Calculated properties

transition-state theory on r2SCAN+rVV10 gives MoCl5 adsorbed on a full inhibitor layer of benzenethiol (bound by PhSH + OH* → C6H5S* + H2O; 2.7 per nm²), less one molecule per cell, on amorphous Al₂O₃ with 7.2 OH/nm² (1.11 nm² cell) (remark: not checked against measurements; one patch of a glass that a learned potential made; the slab has a lower form; with estimated vibrations) an activation energy of non-dissociative desorption at 400 °C (Arrhenius) of 1.59 eV, a log10 of the prefactor of molecular desorption in s⁻¹ at 400 °C of 19.4, a base-10 logarithm of the rate constant for desorption of the intact molecule in s⁻¹ at 250 °C of 4.1, a base-10 logarithm of the rate constant for desorption of the intact molecule in s⁻¹ at 400 °C of 7.5 and a base-10 logarithm of the rate constant for desorption of the intact molecule in s⁻¹ at 550 °C of 9.7. transition-state theory on ωB97M-V//r2SCAN+rVV10 predicts that Mo(CO)6 adsorbed on a full inhibitor layer of pivalic acid (bound by tBuCOOH + OH* → C5H9O2* + H2O; 2.8 per nm²) on amorphous SiO2 with 4.1 OH per nm² (1.45 nm² cell) (remark: not checked against measurements; one patch of a glass that a learned potential made; the slab has a lower form; with estimated vibrations) has an activation energy of non-dissociative desorption at 250 °C (Arrhenius) of 0.49 eV, a base-10 logarithm of the rate constant for desorption of the intact molecule in s⁻¹ at 150 °C of 10.6, a base-10 logarithm of the rate constant for desorption of the intact molecule in s⁻¹ at 250 °C of 11.7 and a base-10 logarithm of the rate constant for desorption of the intact molecule in s⁻¹ at 350 °C of 12.5. transition-state theory on r2SCAN+rVV10 predicts that MoCl5 adsorbed on a full inhibitor layer of butanethiol (bound by BuSH → C4H9S* + ½ H2; 5.6 per nm²) on bare (100) face of TiN (1.78 nm² cell) (remark: not checked against measurements; the adsorbed precursor is ionized, so this holds only at about one per cell; the reference layer relaxed to a lower form; with estimated vibrations) has an activation energy of non-dissociative desorption at 400 °C (Arrhenius) of 0.87 eV, a log10 of the prefactor of molecular desorption in s⁻¹ at 400 °C of 16.8, a base-10 logarithm of the rate constant for desorption of the intact molecule in s⁻¹ at 250 °C of 8.4, a base-10 logarithm of the rate constant for desorption of the intact molecule in s⁻¹ at 400 °C of 10.3 and a base-10 logarithm of the rate constant for desorption of the intact molecule in s⁻¹ at 550 °C of 11.5. transition-state theory on HSE06-D3(BJ)//r2SCAN+rVV10 gives MoCl5 adsorbed on a full inhibitor layer of trimethoxy(propyl)silane (bound by Si(nPr)(OMe)3 + H* → SiC5H13O2* + CH4O; 2.0 per nm²) on amorphous TiO₂ with 4.1 OH/nm² (1.46 nm² cell) (remark: not checked against measurements; one patch of a glass that a learned potential made; with estimated vibrations) an activation energy of non-dissociative desorption at 400 °C (Arrhenius) of 0.72 eV, a base-10 logarithm of the rate constant for desorption of the intact molecule in s⁻¹ at 250 °C of 9.5, a base-10 logarithm of the rate constant for desorption of the intact molecule in s⁻¹ at 400 °C of 11.1 and a base-10 logarithm of the rate constant for desorption of the intact molecule in s⁻¹ at 550 °C of 12.1. transition-state theory on optB88-vdW//r2SCAN+rVV10 gives Hf(NO3)4 adsorbed on a full inhibitor layer of acetic acid (bound by AcOH + NH2* → C2H3O2* + NH3; 4.3 per nm²), less one molecule per cell, on amorphous Si₃N₄ with 4.3×10¹⁴ cm⁻² NH₂ and 4.3×10¹⁴ cm⁻² NH (1.16 nm² cell) (remark: not checked against measurements; one patch of a glass that a learned potential made; the slab has a lower form; with estimated vibrations) an activation energy of non-dissociative desorption at 250 °C (Arrhenius) of 1.48 eV, a base-10 logarithm of the rate constant for desorption of the intact molecule in s⁻¹ at 150 °C of 2.8, a base-10 logarithm of the rate constant for desorption of the intact molecule in s⁻¹ at 250 °C of 6.1 and a base-10 logarithm of the rate constant for desorption of the intact molecule in s⁻¹ at 350 °C of 8.4. transition-state theory on optB88-vdW//r2SCAN+rVV10 predicts that butanethiol adsorbed on clean Ru(101̄0) (0.92 nm² cell) (remark: not checked against measurements; its electronic state is in doubt; r2SCAN+rVV10's magnetism here may be an artefact) has an activation energy of non-dissociative desorption at 250 °C (Arrhenius) of 1.99 eV, a base-10 logarithm of the rate constant for desorption of the intact molecule in s⁻¹ at 150 °C of -5.4, a base-10 logarithm of the rate constant for desorption of the intact molecule in s⁻¹ at 250 °C of -0.8, a base-10 logarithm of the rate constant for desorption of the intact molecule in s⁻¹ at 350 °C of 2.3 and a base-10 logarithm of the rate constant for desorption of the intact molecule in s⁻¹ at 450 °C of 4.4. transition-state theory on optB88-vdW//r2SCAN+rVV10 predicts that MoO2Br2 adsorbed on a full inhibitor layer of bis(dimethylamino)dimethylsilane (bound by SiMe2(NMe2)2 → SiC6H17N2* + ½ H2; 2.0 per nm²) on clean Mo(110) (1.54 nm² cell) (remark: not checked against measurements; it binds more strongly between the inhibitors; the adsorbed precursor is ionized, so this holds only at about one per cell; with estimated vibrations) has an activation energy of non-dissociative desorption at 400 °C (Arrhenius) of 1.34 eV, a base-10 logarithm of the rate constant for desorption of the intact molecule in s⁻¹ at 250 °C of 4.1, a base-10 logarithm of the rate constant for desorption of the intact molecule in s⁻¹ at 400 °C of 7.0 and a base-10 logarithm of the rate constant for desorption of the intact molecule in s⁻¹ at 550 °C of 8.8. transition-state theory on r2SCAN+rVV10 predicts that bis(cyclopentadienyl)dihydridomolybdenum adsorbed on a full inhibitor layer of butanethiol (bound by BuSH → C4H9* + S* + ½ H2; 2.7 per nm²), less one molecule per cell, on clean W(110) (1.48 nm² cell) (remark: not checked against measurements; with estimated vibrations) has an activation energy of non-dissociative desorption at 250 °C (Arrhenius) of 2.85 eV, a log10 of the prefactor of molecular desorption in s⁻¹ at 250 °C of 17.9, a base-10 logarithm of the rate constant for desorption of the intact molecule in s⁻¹ at 150 °C of -16.1, a base-10 logarithm of the rate constant for desorption of the intact molecule in s⁻¹ at 250 °C of -9.6 and a base-10 logarithm of the rate constant for desorption of the intact molecule in s⁻¹ at 350 °C of -5.2. transition-state theory on r2SCAN+rVV10 predicts that tricarbonyl(trimethylenemethane)ruthenium adsorbed on a full inhibitor layer of bis(dimethylamino)dimethylsilane (bound by SiMe2(NMe2)2 + H* → SiC4H12N* + C2H7N; 1.9 per nm²) on disordered RuO₂ on Ru(0001) with an OH density of 3.8 nm⁻² (ruthenium native-oxide model) (1.57 nm² cell) (remark: not checked against measurements; one patch of a glass that a learned potential made; with estimated vibrations) has an activation energy of non-dissociative desorption at 250 °C (Arrhenius) of 0.55 eV, a log10 of the prefactor of molecular desorption in s⁻¹ at 250 °C of 17.6, a base-10 logarithm of the rate constant for desorption of the intact molecule in s⁻¹ at 150 °C of 11.0, a base-10 logarithm of the rate constant for desorption of the intact molecule in s⁻¹ at 250 °C of 12.3 and a base-10 logarithm of the rate constant for desorption of the intact molecule in s⁻¹ at 350 °C of 13.1. transition-state theory on optB88-vdW//r2SCAN+rVV10 predicts that tetrakis(dimethylamido)hafnium adsorbed on a full inhibitor layer of (diethylamino)trimethylsilane (bound by SiMe3(NEt2) + H* → SiC3H9* + C4H11N; 2.5 per nm²) on amorphous HfO₂ with 6.7 OH/nm² (1.19 nm² cell) (remark: not checked against measurements; one patch of a glass that a learned potential made; with estimated vibrations) has an activation energy of non-dissociative desorption at 250 °C (Arrhenius) of 1.04 eV, a base-10 logarithm of the rate constant for desorption of the intact molecule in s⁻¹ at 150 °C of 6.7, a base-10 logarithm of the rate constant for desorption of the intact molecule in s⁻¹ at 250 °C of 9.1 and a base-10 logarithm of the rate constant for desorption of the intact molecule in s⁻¹ at 350 °C of 10.7. transition-state theory on r2SCAN+rVV10 predicts that HfCl4 adsorbed on a full inhibitor layer of acetic acid (bound by AcOH + OH* → C2H3O2* + H2O; 4.1 per nm²) on amorphous MoO₃ with 4.1 OH/nm² (model of the native oxide on Mo) (1.46 nm² cell) (remark: not checked against measurements; a structure isn't fully relaxed; one patch of a glass that a learned potential made; the reference layer relaxed to a lower form; with estimated vibrations) has an activation energy of non-dissociative desorption at 250 °C (Arrhenius) of 1.41 eV, a log10 of the prefactor of molecular desorption in s⁻¹ at 250 °C of 17.8, a base-10 logarithm of the rate constant for desorption of the intact molecule in s⁻¹ at 150 °C of 1.0, a base-10 logarithm of the rate constant for desorption of the intact molecule in s⁻¹ at 250 °C of 4.3 and a base-10 logarithm of the rate constant for desorption of the intact molecule in s⁻¹ at 350 °C of 6.4. transition-state theory on r2SCAN+rVV10 predicts that bis(ethylcyclopentadienyl)ruthenium adsorbed on a full inhibitor layer of trimethoxy(propyl)silane (bound by Si(nPr)(OMe)3 + H* → SiC5H13O2* + CH4O; 2.3 per nm²) on hydroxylated m-ZrO₂(1̄11), bridging OH coverage 4.5 nm⁻² (1.33 nm² cell) (remark: not checked against measurements; with estimated vibrations) has an activation energy of non-dissociative desorption at 250 °C (Arrhenius) of 0.57 eV, a log10 of the prefactor of molecular desorption in s⁻¹ at 250 °C of 18.2, a base-10 logarithm of the rate constant for desorption of the intact molecule in s⁻¹ at 150 °C of 11.4 and a base-10 logarithm of the rate constant for desorption of the intact molecule in s⁻¹ at 250 °C of 12.7. transition-state theory on ωB97M-V//r2SCAN+rVV10 gives dichlorobis(cyclopentadienyl)hafnium adsorbed on AlN(0001) with 3/4 ML NH₂ and 1/4 ML NH₃ on the top-layer Al atoms (1.00 nm² cell) (remark: not checked against measurements; the polar slab has an unscreened field) an activation energy of non-dissociative desorption at 250 °C (Arrhenius) of 0.77 eV, a base-10 logarithm of the rate constant for desorption of the intact molecule in s⁻¹ at 150 °C of 8.4, a base-10 logarithm of the rate constant for desorption of the intact molecule in s⁻¹ at 250 °C of 10.1, a base-10 logarithm of the rate constant for desorption of the intact molecule in s⁻¹ at 350 °C of 11.3 and a base-10 logarithm of the rate constant for desorption of the intact molecule in s⁻¹ at 450 °C of 12.1. transition-state theory on r2SCAN+rVV10 gives bis(ethylcyclopentadienyl)ruthenium adsorbed on a full inhibitor layer of acetic acid (bound by AcOH + OH* → C2H3O2* + H2O; 3.4 per nm²), less one molecule per cell, on OH-terminated a-WO₃ (4.1 OH/nm²) as a model for tungsten native oxide (1.46 nm² cell) (remark: not checked against measurements; its electronic state is in doubt; one patch of a glass that a learned potential made; with estimated vibrations) an activation energy of non-dissociative desorption at 250 °C (Arrhenius) of 0.89 eV, a log10 of the prefactor of molecular desorption in s⁻¹ at 250 °C of 18.2, a base-10 logarithm of the rate constant for desorption of the intact molecule in s⁻¹ at 150 °C of 7.7, a base-10 logarithm of the rate constant for desorption of the intact molecule in s⁻¹ at 250 °C of 9.7 and a base-10 logarithm of the rate constant for desorption of the intact molecule in s⁻¹ at 350 °C of 11.1.